Computed values

P-doped Ge (80 nm, 2×10²⁰ cm⁻³) on Ga-doped Ge (5×10¹⁷ cm⁻³) annealed for 1300 s at 650 °C | VASP (LDA) | active dopant at the surface: 3.31 10¹⁹ cm⁻³
20 nm of Si with 4.6×10²⁰ cm⁻³ P on 1×10¹⁸ cm⁻³ In, after 0.0035 s at 1200 °C | r²SCAN solubility by mass action in a pair-diffusion simulation | active dopant at the surface: 28.3 10¹⁹ cm⁻³
40 nm of Si with 5×10²⁰ cm⁻³ As on 1×10¹⁸ cm⁻³ B, after 0.002 s at 1250 °C with 5 times the interstitials | r²SCAN solubility by mass action in a pair-diffusion simulation | active dopant at the surface: 24.0 10¹⁹ cm⁻³
diffused Si junction (initial layer: 45 nm, As 5×10²⁰/cm³, substrate doping: In 6×10¹⁷/cm³, anneal: 0.002 s at 1250 °C, interstitial density ×5) | r²SCAN solubility by mass action in a pair-diffusion simulation | active dopant at the surface: 24.0 10¹⁹ cm⁻³